Relaxed structures from a DFT study of these cases:
- tris(cyclopentadienyl)lanthanum adsorbed on a full inhibitor layer of butanethiol (bound by BuSH → C4H9S* + ½ H2; 6.1 per nm²) on bare W(110)
- the reaction LaCp3 → C15H14La* + H* (by C-H scission; LaCp3 = tris(cyclopentadienyl)lanthanum) at a full inhibitor layer of butanethiol (bound by BuSH → C4H9S* + ½ H2; 6.1 per nm²) on bare W(110)
- the reaction [C4H9S]* + LaCp3 → C5H5* + [C4H9S]La(C5H5)2 (LaCp3 = tris(cyclopentadienyl)lanthanum) at a full inhibitor layer of butanethiol (bound by BuSH → C4H9S* + ½ H2; 6.1 per nm²) on bare W(110)
- tris(cyclopentadienyl)lanthanum adsorbed on a full inhibitor layer of butanethiol (bound by BuSH → C4H9S* + ½ H2; 6.1 per nm²), less one molecule per cell, on bare W(110)
- the reaction LaCp3 → C15H14La* + H* (by C-H scission; LaCp3 = tris(cyclopentadienyl)lanthanum) at a full inhibitor layer of butanethiol (bound by BuSH → C4H9S* + ½ H2; 6.1 per nm²), less one molecule per cell, on bare W(110)
- the reaction [C4H9S]* + LaCp3 → C5H5* + [C4H9S]La(C5H5)2 (LaCp3 = tris(cyclopentadienyl)lanthanum) at a full inhibitor layer of butanethiol (bound by BuSH → C4H9S* + ½ H2; 6.1 per nm²), less one molecule per cell, on bare W(110)

They can include metastable forms and reference structures, such as a clean host or a free molecule. Learned potentials proposed many of the starting structures, and made any amorphous part.

A slab (C51H96LaS9W84), relaxed in r2SCAN+rVV10 with the first 42 atoms held:
241
Lattice="12.9382 0 0 -5.9863 11.47 0 0 0 32.5" pbc="T T F"
W 3.862 0.273 6
W 11.586 0.819 6
W 6.373 1.365 6
W 1.159 1.912 6
W 8.883 2.458 6
W 3.669 3.004 6
W -1.545 3.55 6
W 6.179 4.096 6
W 0.965 4.643 6
W 8.69 5.189 6
W 3.476 5.735 6
W -1.738 6.281 6
W 5.986 6.827 6
W 0.772 7.374 6
W 8.497 7.92 6
W 3.283 8.466 6
W -1.931 9.012 6
W 5.793 9.558 6
W 0.579 10.104 6
W -4.635 10.651 6
W 3.09 11.197 6
W 0 0 8.235
W 7.724 0.546 8.235
W 2.51 1.092 8.235
W 10.235 1.639 8.235
W 5.021 2.185 8.235
W -0.193 2.731 8.235
W 7.531 3.277 8.235
W 2.317 3.823 8.235
W 10.042 4.37 8.235
W 4.828 4.916 8.235
W -0.386 5.462 8.235
W 7.338 6.008 8.235
W 2.124 6.554 8.235
W -3.09 7.101 8.235
W 4.635 7.647 8.235
W -0.579 8.193 8.235
W 7.145 8.739 8.235
W 1.931 9.285 8.235
W -3.283 9.832 8.235
W 4.441 10.378 8.235
W -0.772 10.924 8.235
W 3.858 0.274 10.45
W 8.879 2.468 10.449
W 3.684 2.996 10.444
W -4.624 10.652 10.446
W 11.589 0.82 10.485
W 6.384 1.354 10.452
W 1.165 1.913 10.495
W -1.544 3.557 10.499
W 6.171 4.102 10.46
W 0.971 4.639 10.493
W 8.692 5.186 10.457
W 3.471 5.739 10.505
W -1.751 6.288 10.452
W 5.988 6.83 10.477
W 0.752 7.362 10.483
W 8.489 7.92 10.455
W 3.276 8.447 10.473
W -1.925 9.01 10.451
W 5.792 9.562 10.494
W 0.577 10.096 10.464
W 3.104 11.205 10.489
W 7.715 0.554 12.61
W 2.517 1.095 12.625
W 5.021 2.166 12.637
W -0.205 2.711 12.616
W 7.527 3.267 12.634
W 10.038 4.372 12.625
W 4.853 4.897 12.628
W -3.096 7.098 12.627
W -0.593 8.204 12.634
W 7.16 8.746 12.612
W -3.278 9.821 12.632
W 4.388 10.287 12.628
W -0.788 10.925 12.642
W 2.353 3.781 12.738
W 7.338 5.994 12.657
W 2.117 6.603 12.678
W 1.885 9.288 12.666
W 10.198 1.64 12.77
W -0.434 5.484 12.776
W 4.635 7.611 12.802
W -5.963 11.437 12.756
S 11.236 0.217 14.428
S 0.667 4.115 14.441
S 9.07 3.082 14.532
S -1.564 6.89 14.538
S 6.59 7.362 14.529
S 0.803 10.633 14.479
S -4.138 11.09 14.522
S 4.243 3.427 14.554
S 3.333 6.783 14.758
H 6.969 1.282 15.645
H 3.738 0.484 15.738
H 2.461 8.867 15.7
H 6.238 3.972 15.778
H 9.149 5.161 15.769
H 8.488 8.061 15.84
H -1.36 8.972 15.755
C 7.332 0.279 15.89
H 8.425 0.284 15.865
H 10.675 4.268 15.918
H 0.1 7.977 15.927
C 2.67 0.467 15.979
H 2.307 1.498 15.988
C 5.181 4.115 16.02
C 9.587 4.179 15.976
H 4.959 5.184 16.039
C -0.993 7.965 15.975
C 3.198 8.129 16.026
C 7.41 8.124 16.021
H 4.179 8.616 16.026
H 7.123 9.179 16.023
H -0.235 0.925 16.146
C 11.62 0.787 16.152
H 11.145 1.767 16.215
C 1.011 4.671 16.186
H 2.092 4.823 16.205
H 0.524 5.645 16.255
H 1.002 2.739 17.127
H -0.536 3.575 17.215
H 7.296 6.354 17.233
H -3.23 10.174 17.205
H 5.66 10.36 17.171
C 0.795 11.23 17.2
H 4.105 11.167 17.205
H -0.302 11.262 17.17
H 5.085 2.378 17.288
H 3.653 3.383 17.34
C 4.749 3.422 17.298
H 8.018 3.516 17.275
C 9.112 3.58 17.284
C 0.548 3.725 17.27
H 5.859 7.349 17.276
H -2.612 7.435 17.285
C -1.515 7.433 17.297
C 6.955 7.396 17.27
H 1.06 10.172 17.312
C -3.63 11.195 17.263
C 5.184 11.342 17.269
H 9.466 2.545 17.366
H -1.218 6.385 17.424
H 1.821 7.253 17.439
C 2.88 7.532 17.389
H -4.717 11.082 17.366
H 3.439 6.595 17.517
H 6.991 1.592 18.315
H 3.993 0.516 18.416
C 7.289 0.542 18.408
H 8.385 0.544 18.401
H -1.306 9.301 18.353
H 2.746 9.44 18.388
C 2.904 0.435 18.497
H 2.538 1.468 18.505
C 5.267 4.133 18.546
H 6.357 4.222 18.489
C 9.573 4.362 18.513
H -2.273 4.458 18.489
H 4.89 5.163 18.547
H 9.182 5.386 18.465
C -1.004 8.255 18.479
H 0.091 8.257 18.467
C 3.232 8.47 18.538
H 4.307 8.673 18.502
C 11.53 0.505 18.612
H -0.323 0.655 18.647
C 7.425 8.056 18.561
H 8.522 8.061 18.595
H 7.127 9.111 18.555
H 11.096 1.511 18.651
C 0.929 4.26 18.652
H 2.013 4.425 18.682
H 0.476 5.25 18.793
H 0.917 2.325 19.629
C 0.795 11.441 19.722
H -0.298 11.45 19.748
H -0.573 3.238 19.842
C 0.515 3.329 19.783
C 4.87 3.436 19.841
C 9.147 3.7 19.819
H 7.186 6.323 19.849
H 5.768 7.359 19.767
C 6.861 7.365 19.795
C -1.5 7.742 19.827
H -3.051 10.2 19.841
H 1.113 10.402 19.85
C -3.457 11.215 19.801
C 5.099 11.183 19.834
H 5.276 2.422 19.884
H 9.528 2.677 19.883
H 3.783 3.357 19.929
H 8.058 3.646 19.903
H -2.589 7.789 19.895
C 2.856 7.91 19.902
H 5.549 10.187 19.853
H -4.543 11.133 19.908
H 4.014 11.053 19.85
H -1.198 6.705 20
H 1.77 7.809 20
H 3.29 6.917 20.058
H 7.136 0.538 20.585
H -1.084 8.376 20.625
H 2.908 0.293 20.668
H 0.875 3.684 20.748
H 5.234 3.978 20.716
H 9.518 4.247 20.689
H 7.166 7.856 20.72
H 3.203 8.555 20.712
H 11.374 0.224 20.755
H 0.941 5.999 21.215
H 9.13 6.439 21.436
H -1.084 10.69 21.655
H -0.976 4.436 22.275
C 0.715 5.892 22.267
H -4.185 8.964 22.296
H 1.342 9.706 22.283
C 9.191 6.778 22.46
C -0.756 10.383 22.638
C -0.289 5.064 22.825
C -3.956 8.105 22.914
C 0.524 9.871 22.97
H 2.223 7.217 23.219
C 1.399 6.526 23.322
La -1.211 7.674 23.348
H 9.644 4.905 23.566
C 9.45 5.968 23.581
C -1.516 10.465 23.819
H -2.531 10.824 23.895
C -0.225 5.193 24.227
C -3.824 8.107 24.317
C 0.547 9.636 24.359
C 0.812 6.105 24.535
C -3.518 6.79 24.729
H -0.854 4.683 24.942
H 1.384 9.255 24.925
C -0.719 9.989 24.884
H -3.937 8.963 24.966
H 1.125 6.399 25.528
H 9.562 6.461 25.75
H -1.01 9.943 25.924

A slab (C51H96LaS9W84), relaxed in r2SCAN+rVV10 with the first 42 atoms held:
241
Lattice="12.9382 0 0 -5.9863 11.47 0 0 0 32.5" pbc="T T F"
W 3.862 0.273 6
W 11.586 0.819 6
W 6.373 1.365 6
W 1.159 1.912 6
W 8.883 2.458 6
W 3.669 3.004 6
W -1.545 3.55 6
W 6.179 4.096 6
W 0.965 4.643 6
W 8.69 5.189 6
W 3.476 5.735 6
W -1.738 6.281 6
W 5.986 6.827 6
W 0.772 7.374 6
W 8.497 7.92 6
W 3.283 8.466 6
W -1.931 9.012 6
W 5.793 9.558 6
W 0.579 10.104 6
W -4.635 10.651 6
W 3.09 11.197 6
W 0 0 8.235
W 7.724 0.546 8.235
W 2.51 1.092 8.235
W 10.235 1.639 8.235
W 5.021 2.185 8.235
W -0.193 2.731 8.235
W 7.531 3.277 8.235
W 2.317 3.823 8.235
W 10.042 4.37 8.235
W 4.828 4.916 8.235
W -0.386 5.462 8.235
W 7.338 6.008 8.235
W 2.124 6.554 8.235
W -3.09 7.101 8.235
W 4.635 7.647 8.235
W -0.579 8.193 8.235
W 7.145 8.739 8.235
W 1.931 9.285 8.235
W -3.283 9.832 8.235
W 4.441 10.378 8.235
W -0.772 10.924 8.235
W 3.686 3 10.441
W 3.855 0.269 10.451
W 11.584 0.807 10.475
W 6.38 1.356 10.454
W 1.157 1.914 10.484
W 8.885 2.453 10.468
W -1.53 3.56 10.488
W 6.173 4.099 10.457
W 0.977 4.643 10.488
W 8.693 5.18 10.457
W 3.474 5.738 10.489
W -1.746 6.288 10.455
W 5.993 6.829 10.469
W 0.752 7.365 10.482
W 8.485 7.923 10.463
W 3.285 8.453 10.471
W -1.931 9.01 10.461
W 5.79 9.568 10.491
W 0.574 10.097 10.47
W -4.638 10.654 10.48
W 3.084 11.193 10.465
W 7.715 0.551 12.629
W 2.522 1.103 12.612
W 5.019 2.17 12.645
W -0.235 2.652 12.637
W 7.526 3.266 12.642
W 10.037 4.37 12.623
W 4.846 4.911 12.633
W -3.089 7.088 12.627
W 7.151 8.717 12.641
W 1.906 9.292 12.65
W -0.779 10.923 12.638
W 10.201 1.639 12.663
W 2.342 3.786 12.687
W 7.333 5.998 12.668
W 2.128 6.605 12.679
W 4.62 7.627 12.715
W -0.59 8.189 12.652
W -3.283 9.82 12.66
W 4.42 10.376 12.67
W -0.409 5.472 12.764
W 6.957 11.447 12.777
S 0.685 4.059 14.413
S 9.128 2.989 14.481
S -1.561 6.825 14.536
S 0.814 10.574 14.471
S -3.992 11.187 14.549
S 4.314 3.465 14.579
S 6.745 7.315 14.632
S 3.42 6.771 14.717
S 5.696 10.533 14.722
H 3.99 0.396 15.715
H 10.843 1.134 15.724
H 6.392 3.924 15.722
H 2.606 8.841 15.73
H 6.946 1.128 15.789
H 8.846 7.701 15.794
H 8.434 0.153 15.914
H 9.141 4.968 15.868
H 0.087 7.925 15.937
H -1.439 8.831 15.869
C 7.341 0.121 15.954
C 11.583 0.387 16.019
C 2.928 0.486 15.965
H -0.371 0.866 16.02
H 2.67 1.549 15.961
C 9.59 3.98 16.01
C 5.35 4.124 15.989
H 10.679 4.078 15.987
H 5.188 5.205 15.989
C -1 7.839 16.021
C 7.805 7.928 16.037
C 3.319 8.071 16.033
H 7.67 9.012 16.048
H 2.147 4.721 16.145
H 4.317 8.518 16.059
C 1.065 4.573 16.154
H 0.587 5.548 16.249
H 1.113 2.647 17.119
H 7.998 3.173 17.194
C 9.088 3.265 17.248
H -0.448 3.442 17.204
C 0.632 3.623 17.25
H -0.259 10.903 17.19
C 0.836 10.96 17.231
H 9.471 2.238 17.25
H 5.224 2.434 17.315
H 3.82 3.476 17.345
C 4.917 3.487 17.294
H 7.591 6.226 17.341
H -2.527 7.09 17.341
C -1.438 7.211 17.334
H 6.214 7.303 17.326
C 7.312 7.288 17.324
H 1.19 9.925 17.292
H -3.094 10.239 17.259
C -3.432 11.283 17.27
H -1.025 6.2 17.427
H 3.49 6.441 17.416
H 1.907 7.183 17.407
C 2.98 7.411 17.36
H 5.87 10.263 17.426
H 4.243 10.897 17.392
H -4.526 11.24 17.359
C 5.297 11.197 17.355
H 4.216 0.604 18.391
H 6.885 1.281 18.421
H -1.457 9.056 18.438
C 7.258 0.253 18.477
H 8.351 0.335 18.481
C 3.126 0.542 18.48
H -0.245 0.848 18.515
H 2.773 1.579 18.47
H 11.1 1.557 18.481
C 5.456 4.219 18.519
H 6.548 4.274 18.465
H 5.11 5.259 18.49
C -0.999 8.065 18.524
H 0.082 8.23 18.469
H 4.462 8.435 18.529
H 2.901 9.216 18.547
C 11.626 0.6 18.555
C 9.475 3.948 18.557
H 10.568 4.048 18.607
C 1.009 4.219 18.609
H 2.091 4.397 18.632
H 9.082 4.972 18.564
H -4.04 8.013 18.605
C 7.803 7.977 18.594
C 3.385 8.234 18.578
H 7.474 9.023 18.581
H 0.55 5.211 18.695
H 7.877 3.079 19.739
H 9.381 2.169 19.795
H 1.109 2.397 19.792
H -0.474 3.162 19.795
C 8.964 3.179 19.77
C 0.6 3.363 19.8
C 5.031 3.571 19.83
H -2.818 10.338 19.848
H -0.284 11.002 19.817
C 0.806 11.07 19.772
C -3.235 11.348 19.793
H 5.388 2.538 19.896
H 3.941 3.542 19.918
H 7.635 6.251 19.902
H 3.533 6.548 19.932
H 6.193 7.26 19.858
C 7.286 7.287 19.851
C -1.339 7.459 19.883
C 3.047 7.527 19.882
H 1.201 10.053 19.853
H -4.32 11.257 19.899
C 5.315 11.4 19.884
H -0.788 6.529 20.05
H -2.407 7.24 19.976
H 1.968 7.356 19.966
H 5.863 10.459 19.992
H 4.249 11.163 19.956
H 7.132 0.159 20.648
H 3.121 0.437 20.655
H 11.559 0.566 20.733
H 9.228 3.664 20.708
H 0.842 3.857 20.743
H 5.422 4.115 20.692
H -1.06 8.174 20.671
H 7.608 7.795 20.763
H 3.36 8.1 20.756
H -1.698 4.682 21.239
H -3.7 9.142 21.469
H 1.228 8.918 21.778
H 8.888 5.546 22.215
C -1.939 4.823 22.283
H 1.649 6.308 22.289
C -3.428 9.191 22.512
H -1.76 10.675 22.521
C 1.132 8.433 22.739
C 9.756 5.268 22.797
C 1.355 7.059 23.009
C -2.412 10.007 23.068
H -0.067 4.198 23.305
C -1.084 4.554 23.368
La -1.421 7.384 23.387
H 8.08 7.778 23.46
C -4.045 8.482 23.561
C 0.804 9.07 23.95
H 0.587 10.12 24.074
C 9.849 5.272 24.203
C 1.162 6.854 24.388
C -2.405 9.797 24.461
C -1.789 4.845 24.557
C -3.405 8.844 24.766
H 9.065 5.559 24.889
H 1.265 5.916 24.913
C 0.803 8.093 24.97
H -1.754 10.281 25.175
H -1.412 4.724 25.563
H -3.662 8.488 25.755
H 0.606 8.27 26.018

A slab (C36H81S9W84), relaxed in r2SCAN+rVV10 with the first 42 atoms held:
210
Lattice="12.9382 0 0 -5.9863 11.47 0 0 0 27.5" pbc="T T F"
W 3.862 0.273 6
W 11.586 0.819 6
W 6.373 1.365 6
W 1.159 1.912 6
W 8.883 2.458 6
W 3.669 3.004 6
W -1.545 3.55 6
W 6.179 4.096 6
W 0.965 4.643 6
W 8.69 5.189 6
W 3.476 5.735 6
W -1.738 6.281 6
W 5.986 6.827 6
W 0.772 7.374 6
W 8.497 7.92 6
W 3.283 8.466 6
W -1.931 9.012 6
W 5.793 9.558 6
W 0.579 10.104 6
W -4.635 10.651 6
W 3.09 11.197 6
W 0 0 8.235
W 7.724 0.546 8.235
W 2.51 1.092 8.235
W 10.235 1.639 8.235
W 5.021 2.185 8.235
W -0.193 2.731 8.235
W 7.531 3.277 8.235
W 2.317 3.823 8.235
W 10.042 4.37 8.235
W 4.828 4.916 8.235
W -0.386 5.462 8.235
W 7.338 6.008 8.235
W 2.124 6.554 8.235
W -3.09 7.101 8.235
W 4.635 7.647 8.235
W -0.579 8.193 8.235
W 7.145 8.739 8.235
W 1.931 9.285 8.235
W -3.283 9.832 8.235
W 4.441 10.378 8.235
W -0.772 10.924 8.235
W 3.686 3 10.44
W 3.856 0.27 10.453
W 11.585 0.806 10.473
W 6.379 1.356 10.454
W 1.157 1.914 10.483
W 8.884 2.452 10.467
W -1.531 3.56 10.489
W 6.172 4.099 10.457
W 0.977 4.642 10.487
W 8.693 5.179 10.457
W 3.474 5.739 10.489
W -1.746 6.288 10.455
W 5.992 6.828 10.47
W 0.754 7.365 10.482
W 8.485 7.922 10.463
W 3.285 8.454 10.472
W -1.931 9.011 10.461
W 5.791 9.567 10.491
W 0.574 10.098 10.469
W -4.637 10.654 10.481
W 3.084 11.193 10.464
W 7.715 0.554 12.627
W 2.523 1.105 12.615
W 5.018 2.173 12.646
W -0.238 2.651 12.638
W 7.523 3.268 12.641
W 10.032 4.365 12.624
W 4.843 4.909 12.637
W -3.089 7.088 12.624
W -0.587 8.194 12.647
W 7.15 8.717 12.639
W -0.777 10.923 12.641
W 10.201 1.637 12.662
W 2.339 3.788 12.681
W 7.333 5.995 12.667
W 2.13 6.605 12.681
W 4.62 7.626 12.717
W 1.906 9.295 12.653
W -3.284 9.823 12.662
W 4.421 10.377 12.668
W -0.411 5.472 12.764
W 6.956 11.447 12.776
S 0.687 4.06 14.411
S 9.109 2.955 14.486
S -1.545 6.843 14.519
S 0.826 10.588 14.48
S 4.318 3.459 14.587
S 6.74 7.31 14.627
S -3.983 11.195 14.555
S 3.425 6.767 14.723
S 5.696 10.533 14.721
H 10.83 1.132 15.718
H 6.406 3.892 15.729
H 2.618 8.84 15.739
H 3.994 0.364 15.758
H 6.989 1.14 15.797
H 9.181 4.985 15.798
H 8.846 7.693 15.78
H 8.461 0.145 15.918
H 10.712 4.083 15.907
H 0.114 7.901 15.932
H -1.399 8.83 15.874
C 7.368 0.128 15.965
C 11.578 0.392 16.012
C 2.93 0.459 15.998
H -0.381 0.879 16.007
H 2.681 1.524 16.01
C 9.623 3.997 15.964
C 5.366 4.1 15.999
H 5.214 5.182 16.007
C -0.975 7.83 16.011
C 7.807 7.934 16.018
C 3.326 8.066 16.043
H 7.686 9.02 16.01
C 1.09 4.573 16.146
H 2.175 4.695 16.129
H 4.326 8.509 16.07
H 0.637 5.56 16.239
H 1.099 2.65 17.116
H 8.063 3.27 17.244
H -0.443 3.482 17.206
C 0.641 3.637 17.246
H -0.233 10.947 17.221
H 9.53 2.321 17.3
H 5.23 2.402 17.318
C 9.156 3.35 17.253
C 4.931 3.458 17.302
H -2.525 7.068 17.285
C -1.435 7.174 17.299
C 7.314 7.328 17.32
H 6.217 7.369 17.338
H 1.198 9.944 17.321
H -3.126 10.184 17.252
C 0.863 10.985 17.251
C -3.455 11.231 17.284
H 3.834 3.456 17.355
H -1.041 6.153 17.36
H 7.57 6.262 17.355
H 3.496 6.446 17.443
H 1.909 7.18 17.412
C 2.98 7.413 17.373
H 5.871 10.269 17.42
H 4.247 10.911 17.401
H -4.55 11.198 17.353
C 5.302 11.206 17.352
H 6.949 1.32 18.419
H 9.222 5.142 18.447
C 7.307 0.286 18.486
H 8.401 0.352 18.482
C 3.09 0.45 18.524
H 4.183 0.485 18.463
C 11.649 0.61 18.546
H -0.22 0.847 18.495
H 2.765 1.497 18.527
H 11.132 1.572 18.476
C 9.609 4.117 18.493
C 5.479 4.181 18.529
H 6.57 4.237 18.468
H 10.701 4.215 18.475
H 5.132 5.221 18.511
C -1.008 7.961 18.535
H -3.994 8.063 18.53
H 0.079 8.1 18.517
H 4.445 8.453 18.548
H -1.435 8.969 18.484
H 7.535 9.091 18.524
H 2.885 9.236 18.528
C 1.041 4.231 18.6
H 2.129 4.365 18.62
C 7.85 8.041 18.557
C 3.368 8.254 18.585
H 0.623 5.242 18.677
H 1.046 2.408 19.783
H -0.485 3.277 19.816
C 0.6 3.405 19.8
C 5.065 3.52 19.837
C 9.175 3.457 19.796
C -1.416 7.288 19.84
H -0.241 11.066 19.833
C 0.85 11.127 19.792
C -3.323 11.242 19.819
H 9.581 2.446 19.88
H 5.431 2.49 19.892
H 8.087 3.376 19.856
H 3.976 3.483 19.931
H -0.961 6.298 19.932
H 7.706 6.36 19.925
H -2.499 7.152 19.896
H 6.281 7.397 19.91
C 7.374 7.4 19.854
C 3.01 7.575 19.9
H 1.237 10.111 19.902
H -2.979 10.204 19.855
H -4.413 11.226 19.913
C 5.345 11.415 19.878
H 3.504 6.603 19.984
H 1.933 7.4 19.973
H 5.87 10.459 19.972
H 4.275 11.207 19.97
H 7.17 0.237 20.656
H 3.066 0.288 20.694
H 11.625 0.572 20.723
H 0.895 3.886 20.735
H 9.516 4.027 20.663
H 5.456 4.061 20.701
H -1.108 7.878 20.705
H 7.752 7.933 20.73
H 3.31 8.178 20.76

A slab (C47H87LaS8W84), relaxed in r2SCAN+rVV10 with the first 42 atoms held:
227
Lattice="12.9382 0 0 -5.9863 11.47 0 0 0 32.5" pbc="T T F"
W 3.862 0.273 6
W 11.586 0.819 6
W 6.373 1.365 6
W 1.159 1.912 6
W 8.883 2.458 6
W 3.669 3.004 6
W -1.545 3.55 6
W 6.179 4.096 6
W 0.965 4.643 6
W 8.69 5.189 6
W 3.476 5.735 6
W -1.738 6.281 6
W 5.986 6.827 6
W 0.772 7.374 6
W 8.497 7.92 6
W 3.283 8.466 6
W -1.931 9.012 6
W 5.793 9.558 6
W 0.579 10.104 6
W -4.635 10.651 6
W 3.09 11.197 6
W 0 0 8.235
W 7.724 0.546 8.235
W 2.51 1.092 8.235
W 10.235 1.639 8.235
W 5.021 2.185 8.235
W -0.193 2.731 8.235
W 7.531 3.277 8.235
W 2.317 3.823 8.235
W 10.042 4.37 8.235
W 4.828 4.916 8.235
W -0.386 5.462 8.235
W 7.338 6.008 8.235
W 2.124 6.554 8.235
W -3.09 7.101 8.235
W 4.635 7.647 8.235
W -0.579 8.193 8.235
W 7.145 8.739 8.235
W 1.931 9.285 8.235
W -3.283 9.832 8.235
W 4.441 10.378 8.235
W -0.772 10.924 8.235
W 3.857 0.274 10.452
W 11.586 0.816 10.485
W 6.378 1.355 10.457
W 1.167 1.914 10.491
W 8.883 2.464 10.465
W 3.682 3.002 10.455
W -1.547 3.558 10.491
W 6.17 4.101 10.459
W 0.958 4.629 10.483
W 8.693 5.185 10.453
W 3.466 5.728 10.497
W -1.746 6.292 10.455
W 5.981 6.826 10.466
W 0.771 7.361 10.497
W 8.486 7.92 10.457
W 3.28 8.46 10.454
W -1.923 9.005 10.46
W 5.8 9.568 10.487
W 0.58 10.099 10.464
W -4.628 10.653 10.465
W 3.096 11.207 10.487
W 7.71 0.553 12.618
W 2.514 1.083 12.625
W 5.017 2.168 12.64
W -0.224 2.68 12.609
W 7.511 3.27 12.64
W 10.031 4.367 12.623
W 7.337 5.995 12.646
W 2.165 6.619 12.619
W -3.104 7.09 12.639
W 7.158 8.732 12.619
W -3.282 9.812 12.644
W 4.421 10.343 12.628
W -0.786 10.916 12.64
W 4.826 4.926 12.651
W 4.633 7.628 12.685
W -0.569 8.194 12.651
W 1.916 9.273 12.68
W 10.206 1.631 12.771
W 2.345 3.801 12.768
W -0.417 5.473 12.766
W 6.959 11.442 12.769
S 0.598 4.031 14.408
S 11.196 0.167 14.524
S 9.049 3.124 14.538
S 4.134 3.442 14.529
S -1.57 6.885 14.523
S 6.382 7.265 14.493
S 0.776 10.649 14.479
S -4.099 11.119 14.551
H 4.6 8.985 15.639
H 3.131 9.885 15.636
H 6.576 1.218 15.745
H 8.277 8.125 15.701
H 3.828 0.409 15.769
H 5.917 4.484 15.779
H 8.873 5.183 15.782
H -1.498 8.937 15.785
C 7.211 8.126 15.948
H 6.861 9.161 15.946
C 7.111 0.287 15.957
C 2.76 0.461 16.002
H 8.184 0.497 15.959
H 2.461 1.513 16.002
C 9.398 4.247 15.996
C 4.85 4.373 15.994
H 10.472 4.447 15.994
H 4.386 5.361 15.97
C -1.099 7.941 15.997
H -0.008 7.994 15.993
C 4.042 9.725 16.221
C 0.695 4.174 16.25
C 4.826 11.011 16.269
H 1.762 4.228 16.478
H 0.233 5.136 16.488
H 0.46 2.071 16.62
H -1.039 2.965 16.631
H 10.273 0.364 16.748
H 2.014 8.041 16.659
H 3.486 7.107 16.76
H 5.803 10.913 16.753
C 0.01 3.016 16.945
H 7.845 3.433 17.233
H 7.341 6.405 17.22
H -2.742 7.322 17.237
C 6.901 7.409 17.246
H -3.25 10.181 17.241
H -0.423 10.937 17.196
C 0.665 11.069 17.225
H 9.364 2.565 17.328
H 5.094 2.665 17.274
C 4.582 3.635 17.29
C 8.933 3.574 17.272
C -1.646 7.349 17.281
H 5.819 7.258 17.336
C 2.871 7.829 17.304
H 1.087 10.059 17.26
C -3.602 11.22 17.287
H 3.513 3.405 17.374
H -1.325 6.305 17.378
H -4.696 11.16 17.364
C 3.663 9.108 17.562
H 2.509 7.352 18.215
H 4.562 8.897 18.154
H 3.072 9.815 18.156
H 8.484 8.35 18.367
H -1.533 9.164 18.429
C 2.933 0.437 18.534
C 7.053 0.352 18.488
H 4.022 0.534 18.451
H 8.128 0.565 18.453
H 6.559 1.329 18.515
C 0.094 3.141 18.464
C 9.315 4.349 18.528
C 5.012 4.437 18.517
H 6.086 4.645 18.457
H 4.514 5.413 18.497
H 8.936 5.374 18.453
C -1.188 8.128 18.51
H -0.092 8.179 18.504
C 7.408 8.17 18.469
H 6.945 9.164 18.488
H 2.55 1.462 18.57
H 10.406 4.437 18.574
H 1.146 3.175 18.771
H -0.335 4.102 18.774
H -0.193 1.034 18.887
H 11.259 1.975 18.882
C -0.624 1.999 19.166
H 1.227 10.063 19.734
H 9.771 0.038 19.788
H 7.708 3.623 19.796
C 4.685 3.733 19.827
C 8.799 3.688 19.799
H 7.632 6.477 19.815
C 7.126 7.445 19.779
C -1.673 7.519 19.819
H -3.01 10.165 19.837
H -0.34 10.858 19.84
C 0.732 11.048 19.757
C -3.418 11.18 19.823
H 9.193 2.673 19.892
H 5.174 2.755 19.888
H 3.608 3.569 19.921
H -1.308 6.495 19.934
H 6.057 7.249 19.899
H -2.765 7.484 19.857
H 3.84 7.603 19.914
H -4.502 11.096 19.935
H 1.19 7.163 20.087
H -0.576 2.082 20.253
H 7.027 0.133 20.649
H 7.461 8.029 20.639
H 5.398 9.542 20.61
H 2.949 0.238 20.7
H 9.1 4.241 20.692
H 5 4.326 20.687
H -1.326 8.095 20.682
C 3.295 7.347 20.81
C 4.067 11.311 20.814
C 1.899 7.13 20.903
C 4.93 10.283 21.242
C 9.664 0.593 21.948
H 9.02 1.461 21.949
C 3.85 7.164 22.091
C 1.596 6.81 22.243
H 4.897 7.252 22.347
La 2.374 9.567 22.313
H -0.888 10.832 22.275
H 0.618 6.574 22.633
C 5.066 10.386 22.644
C 2.798 6.843 22.981
C 10.287 0.024 23.077
C -0.205 10.555 23.067
H 5.68 9.756 23.272
H -0.716 8.421 23.417
H 6.868 0.985 23.481
C -0.12 9.284 23.672
C 0.721 11.411 23.705
H 2.902 6.621 24.034
H 10.206 0.381 24.093
C 0.864 9.348 24.682
C 1.379 10.665 24.706
H 1.151 8.541 25.341
H 2.129 11.039 25.388
